First-principles data

Cd₂PtO₄ [Pbam, no. 55] by r2SCAN => harmonic mean of the directional hole effective masses 1.226 m_0
La₃O₄I [P4/mmm, no. 123] by r2SCAN (remark: doubtful) => harmonic mean of the directional hole effective masses 2.110 m_0